(V_N + Cl) near the interface of polar-oriented Al0.25Ga0.75N with overlying Si3N4, within Al0.25Ga0.75N at 1.4 Å from interface 1, formed by Si3N4 and the metal-polar (0001) surface of Al0.25Ga0.75N
functional: hybrid DFT (HSE06)
remark: one site in one model; shallow levels aren't counted
stable charge state across the Al0.25Ga0.75N band gap: 2 e